Relaxed structures from a DFT study of interstitial N near the interface of amorphous HfO2 on amorphous InGaZn4O7

They can include metastable forms and reference structures, such as a clean host or a free molecule. Learned potentials proposed many of the starting structures, and made any amorphous part.

A periodic cell (Ga22Hf80In22NO314Zn88, charge +2, net moment 1 μB), relaxed in HSE06:
527
Lattice="11 11 0 -11 11 0 0 0 26.5684" pbc="T T T"
O -6.592 8.595 0.074
O 4.668 8.596 0.31
O 6.778 8.918 0.547
O 0.012 7.132 0.58
O 2.946 17.463 0.625
O -0.064 18.138 0.583
O 2.979 6.527 0.665
In 1.384 2.494 0.848
O -4.186 8.962 0.855
O -1.233 9.491 0.861
In 1.557 13.479 0.89
O -1.477 20.507 0.968
Zn -0.009 21.789 1.005
Zn -3.645 7.096 1.077
N 5.756 8.259 1.062
Zn 0.237 10.758 1.063
Zn -3.495 17.616 1.12
O -9.193 9.987 1.232
O -4.833 5.566 1.309
Zn -8.173 8.386 1.314
Zn -5.061 12.692 1.333
O -4.885 16.298 1.348
O 5.356 11.022 1.402
Zn 5.78 12.898 1.442
O 1.303 4.464 1.46
O 1.964 9.952 1.506
In -2.976 10.481 1.542
O -5.888 10.919 1.461
O 1.305 15.451 1.461
Zn 2.725 8.262 1.612
In 7.735 10.508 1.667
Zn 4.394 17.007 1.932
O -0.24 1.555 2.036
Zn 4.412 5.906 2.022
O -0.05 12.548 2.038
Zn -7.735 11.041 2.074
Zn 3.517 10.989 2.1
Zn -0.835 7.892 2.191
Zn -0.901 18.947 2.223
O -3.099 12.379 2.282
Zn -5.458 9.162 2.415
O 7.677 12.379 2.525
O -8.461 12.813 2.456
O 2.737 12.786 2.485
O 5.355 14.326 2.608
O -2.133 4.075 2.723
Zn -4.094 4.419 2.717
O -5.58 13.966 2.654
O -2.111 15.057 2.705
O -2.589 18.114 2.715
Ga -1.78 2.304 2.849
O -2.569 7.21 2.776
O -6.788 7.847 2.775
Ga -1.628 13.315 2.767
Zn -4.1 15.13 2.75
O 3.993 7.602 2.966
Zn 1.443 5.082 3.229
Zn 1.457 16.173 3.207
O -3.979 9.937 3.543
O 3.457 5.23 3.635
Zn 5.384 8.705 3.587
O 6.989 9.775 3.619
O 3.432 16.474 3.625
Zn 0.922 1.808 3.706
O 0.121 6.467 3.691
Zn 1.059 12.775 3.722
In -7.296 14.077 3.733
O 0.094 17.469 3.691
In 3.72 14.245 3.767
O -0.759 9.145 3.921
O 4.117 10.372 3.999
O -7.073 10.598 3.955
O -0.736 20.125 3.973
In -1.964 5.679 4.143
In -2 16.665 4.127
Zn 5.852 11.315 4.343
O 1.668 3.458 4.447
Zn -2.84 8.639 4.399
Zn -5.265 11.214 4.372
O 1.725 14.508 4.412
O -0.995 12.836 4.51
Ga 3.698 18.151 4.472
O -1.062 1.836 4.56
O -3.922 4.875 4.648
O -3.96 15.84 4.607
O 2.202 19.337 4.633
Ga 3.449 6.852 4.712
O 2.137 8.325 4.655
Zn 8.307 8.813 4.726
Zn -0.895 10.915 4.712
Ga 0.356 7.931 4.804
Zn 10.206 10.911 4.786
Ga 0.422 18.886 4.812
O 5.014 13.053 5.021
O -9.737 11.292 5.123
O 1.357 11.278 5.088
O -6.044 13.057 5.116
Ga -8.258 10.042 5.179
Ga 2.768 9.983 5.172
O 5.088 7.529 5.437
Zn -4.688 14.35 5.53
Zn 6.36 14.356 5.516
O -2.721 7.183 5.664
O -5.944 7.408 5.66
O -2.774 18.153 5.689
Zn 1.02 4.64 5.899
O -0.971 4.945 5.88
Zn 0.986 15.627 5.92
O -1.015 15.912 5.86
Zn -4.53 17.158 6.017
Zn -1.449 3.048 6.138
Zn -4.496 6.141 6.101
O 8.877 10.336 6.107
O -2.106 10.414 6.123
Zn -1.448 14.01 6.101
O 2.426 6.038 6.203
O 6.024 10.826 6.337
O -4.982 10.842 6.356
O 2.225 16.995 6.444
O 0.084 7.896 6.616
O 0.012 18.89 6.589
Ga 1.172 1.361 6.665
Ga 1.208 12.31 6.65
O -3.251 13.412 6.739
O 7.759 13.388 6.738
Zn -5.647 8.986 6.763
Zn 5.305 8.959 6.845
Zn -6.355 12.23 6.816
Zn 4.695 12.276 6.773
O 3.312 9.482 6.901
O -7.619 9.634 6.874
Ga -3.329 11.504 6.944
O 0.456 13.942 6.927
O 5.334 15.5 6.899
O -5.623 15.604 6.899
O 0.449 3.001 6.956
Ga 7.677 11.477 6.95
In -1.563 6.558 7.338
In -1.568 17.515 7.338
Zn -0.836 9.557 7.364
O 2.877 12.1 7.402
Zn -0.777 20.537 7.436
O -8.185 12.173 7.456
Zn 3.662 16.253 7.501
Zn 3.69 5.255 7.551
Zn 1.974 7.671 7.589
O 0.046 0.324 7.698
O 0.133 11.26 7.71
Zn 1.807 18.466 7.717
O -3.392 5.526 7.989
O -3.328 16.484 8.06
O -4.682 8.329 8.364
O 6.252 8.286 8.398
In -4.412 14.67 8.435
In 6.554 14.662 8.448
Ga -8.344 10.439 8.472
Ga 2.681 10.451 8.501
O -5.77 13.05 8.507
O 5.256 12.997 8.504
Zn 0.616 3.895 8.746
O -0.33 5.584 8.744
O -1.647 8.389 8.741
O 7.689 11.22 8.748
Zn 0.658 14.88 8.718
O -0.26 16.599 8.727
O 3.451 6.872 8.768
O -3.334 11.261 8.753
O -1.629 19.371 8.78
O 1.397 20.091 8.783
O 2.585 4.154 8.933
O 1.466 9.096 8.879
O 2.619 15.118 8.937
O 3.457 17.889 8.908
Zn -7.709 13.348 9.216
Zn 3.338 13.336 9.222
Ga 0.234 0.921 9.443
Ga 0.255 11.92 9.438
Zn -6.384 8.346 9.477
In -4.258 6.457 9.629
O -6.822 10.248 9.611
O 4.198 10.231 9.636
Zn 5.752 11.513 9.638
Zn -5.277 11.557 9.624
In -4.251 17.476 9.625
Zn 4.56 8.291 9.672
O -0.318 2.588 9.831
In 7.711 9.329 9.841
In -3.337 9.351 9.808
O -8.977 11.736 9.844
O 2.056 11.787 9.825
O -0.309 13.588 9.804
O 5.364 15.889 10.038
O -5.663 15.938 10.053
In -0.122 8.944 10.257
In -0.063 19.953 10.344
O -0.897 10.883 10.367
O 10.1 10.888 10.39
Zn -2.758 12.357 10.44
Zn 8.285 12.355 10.427
O -3.656 14.128 10.419
O 7.387 14.122 10.404
In 3.294 5.553 10.452
Ga -0.726 5.933 10.478
In 3.313 16.488 10.476
Ga -0.703 16.929 10.46
O -2.569 6.112 10.893
O -4.946 7.985 10.863
O 6.227 8.046 10.917
O -2.545 17.12 10.88
O -6.959 13.11 11.045
O 0.56 18.123 11.049
O 0.484 7.165 11.077
O -4.12 10.994 11.095
O 6.948 11.003 11.107
O 4.097 13.089 11.051
Zn 5.593 14.341 11.38
Zn -5.454 14.371 11.366
O -2.09 8.881 11.48
In -7.677 10.981 11.544
O -2.005 19.871 11.519
Zn -2.552 4.261 11.642
O 3.737 7.331 11.581
In 3.337 11.014 11.552
Zn -2.564 15.273 11.627
O -0.532 4.567 11.719
O -0.564 15.561 11.707
Zn -0.234 2.627 11.788
Zn -0.225 13.633 11.761
O -9.408 9.792 11.932
O 1.581 9.911 11.97
Zn 2.022 8.05 12.114
O 2.306 15.603 12.093
O 3.725 17.886 12.11
O 2.411 4.712 12.162
Zn -1.56 10.628 12.233
Zn 2.068 18.941 12.177
Zn 9.419 10.637 12.261
O -1.916 12.604 12.285
O 9.091 12.616 12.315
Zn -8.251 13.699 12.413
Zn 2.765 13.686 12.421
Zn -2.717 18.389 12.531
Zn -2.684 7.396 12.557
Ga -5.826 7.944 12.584
Ga 5.174 8.023 12.583
O -6.297 9.725 12.583
O 4.752 9.823 12.624
Zn -4.639 10.781 12.946
O 1.037 1.847 12.979
Zn 6.417 10.828 12.959
O 1.022 12.88 12.987
Zn 0.572 5.49 13.09
Zn 0.567 16.442 13.074
O -5.854 14.995 13.198
O 5.162 15.022 13.174
O -4.442 7.039 13.429
O 6.514 7.016 13.409
O -7.246 11.929 13.456
O 3.707 11.997 13.469
O -2.796 4.121 13.567
O -2.811 15.101 13.555
Zn 3.502 16.141 13.621
O 1.457 7.163 13.73
Zn -9.948 10.857 13.705
Zn 1.045 10.901 13.708
Zn 3.491 4.973 13.808
O -4.449 12.607 13.803
O 6.563 12.643 13.803
O 1.383 18.121 13.784
O -1.411 6.672 13.877
O -0.8 9.984 13.875
Ga -2.726 13.272 13.853
Ga 8.291 13.295 13.886
O -1.471 17.669 13.891
O -0.79 20.986 13.898
Zn -4.492 5.097 13.98
Zn -4.497 16.083 13.964
Zn -0.227 8.144 14.313
O -3.841 9.598 14.296
O 7.185 9.583 14.277
Zn -0.265 19.12 14.33
O 2.939 3.142 14.435
O 2.969 14.244 14.432
O -0.054 4.291 14.644
O 4.499 8.157 14.634
Zn -6.92 10.249 14.613
Zn 4.071 10.302 14.597
O -0.066 15.284 14.647
O -6.479 8.208 14.74
Hf -6.181 13.202 14.703
Hf 4.818 13.264 14.681
O -8.81 9.725 14.898
O 2.202 9.752 14.915
Hf 1.098 2.673 15.006
Hf 1.148 13.717 14.987
O -1.707 12.528 15.185
O 9.342 12.559 15.201
Hf -1.723 16.263 15.347
Hf -1.705 5.28 15.359
Hf 2.58 7.727 15.409
Hf -2.259 10.336 15.374
Hf 8.748 10.322 15.386
O 3.118 16.774 15.447
Hf 2.572 18.719 15.426
O 3.058 5.753 15.509
Hf 6.512 7.842 15.505
Hf -4.489 7.855 15.535
O -3.718 5.91 15.619
O -10.026 11.838 15.608
O 0.973 11.882 15.602
O -3.738 16.893 15.608
O -6.226 11.674 16.039
O 4.775 11.706 16.011
O 5.125 14.788 16.045
O 0.642 7.94 16.131
O -2.522 8.356 16.113
O -5.924 14.768 16.053
O -2.534 19.346 16.115
O -2.786 3.783 16.246
O -2.814 14.768 16.239
O 0.64 18.956 16.164
O 7.542 11.48 16.532
O -0.74 10.008 16.608
O -3.46 11.458 16.567
O -0.761 20.997 16.646
O 1.808 3.291 16.821
O 1.832 14.326 16.822
Hf -9.694 10.265 16.879
Hf 1.314 10.293 16.86
O -5.606 6.567 17.026
O 5.392 6.579 17.006
O -5.12 9.097 17.031
O 5.842 9.114 16.955
O -1.167 6.04 17.149
Hf 3.4 15.628 17.108
O -1.187 17.025 17.138
Hf 3.361 4.604 17.177
O -8.103 8.761 17.199
O 2.901 8.755 17.189
Hf -2.267 13.07 17.219
Hf 8.742 13.079 17.228
Hf -4.396 4.728 17.378
Hf -4.415 15.708 17.364
Hf -0.901 8.057 17.45
Hf -0.908 19.032 17.467
Hf 5.853 11.072 17.647
Hf -5.147 11.058 17.685
O -0.749 14.503 18.049
O -0.747 3.51 18.071
O -9.065 11.682 18.101
O 1.952 11.706 18.074
Hf -6.526 7.923 18.192
Hf 4.479 7.927 18.173
O -0.846 1.033 18.305
O 2.99 6.221 18.349
O -0.851 12.034 18.302
O -3.755 13.855 18.332
O 7.245 13.864 18.326
O 2.979 17.213 18.311
Hf 0.902 2.289 18.529
Hf 0.914 13.304 18.51
O -6.111 15.25 18.513
O 4.89 15.26 18.501
O 0.329 9.403 18.636
O 0.316 20.388 18.662
O -3.312 5.825 18.762
O -3.326 16.816 18.754
O -2.24 8.664 18.921
O -2.261 19.653 18.912
O -6.282 9.873 18.979
O 4.769 9.867 18.963
O -3.505 11.272 19.027
O 7.5 11.281 18.991
O 2.333 3.795 19.205
Hf -1.442 5.097 19.19
O -5.918 12.477 19.223
O 5.099 12.478 19.21
O 2.324 14.783 19.222
Hf -1.447 16.071 19.18
O 0.308 17.856 19.346
O 0.342 6.884 19.367
Hf -1.629 10.601 19.569
Hf 9.359 10.595 19.567
O -5.363 7.423 19.837
O 5.618 7.383 19.825
Hf 1.869 5.685 20.087
Hf -6.815 14.204 20.096
Hf 4.186 14.221 20.085
Hf 1.864 16.674 20.054
Hf -3.346 18.614 20.235
Hf -3.328 7.669 20.282
Hf -3.792 12.966 20.314
Hf 7.203 12.977 20.291
O -2.352 3.633 20.368
Hf 1.079 8.763 20.357
O -2.348 14.608 20.382
Hf 1.047 19.74 20.381
O 0.628 1.995 20.537
O 2.415 10.306 20.549
O 0.639 12.981 20.519
O 2.766 7.571 20.643
O -8.613 10.269 20.63
Hf -6.659 10.953 20.571
Hf 4.373 10.955 20.551
O 2.757 18.562 20.609
O -0.041 4.682 20.731
O -0.056 15.648 20.718
O 8.973 12.116 20.831
O -1.986 6.404 20.926
O -2.014 12.103 20.86
O -2.006 17.367 20.904
O -0.103 10.331 21.054
O -5.1 14.404 21.102
O 5.896 14.388 21.117
O -0.137 21.325 21.065
O 3.589 4.997 21.182
O -7.682 12.643 21.199
O 3.349 12.652 21.186
O 3.568 15.991 21.182
O -2.615 9.506 21.3
O 8.354 9.482 21.284
O -4.846 11.502 21.423
O 6.183 11.492 21.424
Hf -1.006 2.728 21.569
Hf -0.978 13.711 21.564
Hf -6.3 7.389 21.667
Hf 4.691 7.363 21.66
Hf 1.602 11.706 21.832
O -6.289 9.434 21.916
O 4.76 9.406 21.863
Hf -9.444 11.692 21.852
O 6.738 7.899 22.12
O -4.27 7.989 22.145
O -0.02 7.999 22.088
O -0.086 18.968 22.087
O 1.42 5.965 22.345
O 1.377 16.947 22.296
Hf -0.735 5.885 22.437
Hf -0.779 16.864 22.428
O -5.222 5.896 22.627
Hf 6.7 9.956 22.598
O 5.695 5.869 22.72
Hf -4.394 10.036 22.71
O -3.16 13.504 22.674
O 7.894 13.554 22.658
Hf -1.111 9.862 22.835
O -0.179 1.165 22.945
Hf -1.062 20.849 22.897
O 1.802 3.289 23.005
O 1.714 9.746 22.991
O -0.136 12.135 22.961
O 1.722 14.271 22.992
Hf -4.452 15.053 22.95
Hf 6.548 15.081 22.952
Hf 3.016 4.721 23.136
O -9.526 9.725 23.077
Hf 2.923 15.716 23.117
O -0.659 3.945 23.182
O -0.724 14.927 23.189
O 3.541 18.242 23.341
O -2.69 5.487 23.422
O 3.551 7.21 23.366
O -2.745 16.5 23.4
Hf 1.543 7.76 23.475
O 8.291 10.886 23.524
Hf 1.504 18.691 23.486
O -2.704 10.863 23.59
O -6.358 14.475 23.636
O 4.606 14.551 23.628
O -2.127 8.264 23.808
O -8.707 11.97 23.814
O 2.403 12.021 23.777
O -2.221 19.302 23.851
Hf -3.859 7.078 24.082
Hf -3.9 18.061 24.091
O -5.266 11.567 24.213
O 5.731 11.761 24.266
O 6.027 8.954 24.436
Hf 0.562 2.485 24.471
O 0.049 6.733 24.538
O -4.908 8.88 24.478
Hf 0.509 13.489 24.509
O -0.072 17.743 24.497
Hf -3.254 12.505 24.639
Hf 7.817 12.543 24.585
O -0.103 9.584 24.704
Hf -6.986 12.868 24.821
Hf 4.024 12.994 24.834
O 2.408 16.69 24.846
Zn -1.849 4.178 24.87
O 2.554 5.627 24.936
O -3.823 14.583 24.948
O 7.171 14.58 24.94
Zn -1.883 15.159 24.889
O -0.281 20.684 24.854
Hf 1.882 10.475 24.972
O -1.438 2.157 25.097
Hf -9.202 10.423 25.097
O -1.471 13.095 25.111
O -5.384 6.135 25.231
O 5.617 6.16 25.323
O 2.364 8.495 25.278
O 2.149 19.397 25.278
Hf -7.097 7.135 25.44
Hf 3.897 7.111 25.46
O 2.387 2.869 25.626
O 2.351 13.942 25.61
O -0.002 4.127 25.73
Hf -1.119 8.084 25.656
O -7.335 11.007 25.716
O -0.061 15.142 25.725
Hf -1.196 19.087 25.69
O 3.691 11.081 25.776
O -2.759 6.948 25.901
Hf 5.625 10.423 25.867
O -2.807 17.878 25.919
Hf -5.44 10.176 26.015
O 0.747 0.908 26.063
O 0.841 11.873 26.053
Zn -5.143 15.324 26.218
Zn 5.929 15.439 26.236
O -3.752 11.424 26.333
O 7.372 11.404 26.276
O -5.912 13.543 26.339
Hf 1.101 5.628 26.404
O 5.04 13.697 26.391
Hf 1.061 16.642 26.409
